First-principles data

According to r2SCAN, Zn diffusion via vacancies in Al1 C1 Ti2 (P6_3/mmc, No. 194) (occupying the Al lattice site, associated with a missing Al atom) has a local magnetic moment on Zn in the transition state of 0 Bohr magnetons, a defect relaxation volume in the saddle-point configuration of 1.6 Å³, a shortest Zn–Ti separation in the transition-state geometry of 2.85 Å and a shortest Zn–Al separation in the transition-state geometry of 2.99 Å.
According to RPBE//rev-vdW-DF2, SiH2CH3/CoSi2(111) (Si termination, CO precoverage 3.6 nm⁻²) (slab area 1.12 × 10⁻¹⁴ cm² per cell) (remark: the same calculation in rev-vdW-DF2 missed its lab check on clean surfaces) has a formation energy relative to CH4(g), SiH4(g) and H2(g) of 0.36 eV and a change in adsorbate binding energy from the clean surface (positive = weakened, negative = strengthened) of 0.34 eV.